- ThIr3B2 in P6/mmm: r2SCAN meta-GGA D_calc 16.50 g cm⁻³, average nearest-neighbor distance ⟨dNN⟩ 2.406 Å, mean interatomic distance between thorium and its 20 nearest neighbouring atoms 3.176 Å
- CdHg3I5Br3 in Pmm2: PBE+D3(BJ) D_calc 5.844 g cm⁻³, average nearest-neighbor distance ⟨dNN⟩ 2.743 Å, cell parameter a 4.321 Å, b-axis lattice constant 8.702 Å, lattice parameter c 12.00 Å, mean interatomic distance between iodine and its 2 nearest neighbouring atoms 2.816 Å
- Ag8SO3 in F-43m, No. 216: DFT (PBEsol) D_calc 6.795 g cm⁻³, average nearest-neighbor distance ⟨dNN⟩ 2.071 Å, cell parameter a 9.732 Å, mean interatomic distance between oxygen and its 4 nearest neighbouring atoms 2.072 Å, mean interatomic distance between sulfur and its 4 nearest neighbouring atoms 2.214 Å
- Cd4Zn2SeSTe4 in C2: DFT-LDA D_calc 5.896 g cm⁻³, average nearest-neighbor distance ⟨dNN⟩ 2.570 Å, cell parameter a 6.081 Å, b-axis lattice constant 18.31 Å, lattice parameter c 6.081 Å, angle between the a and c axes of the conventional cell 90.60 degrees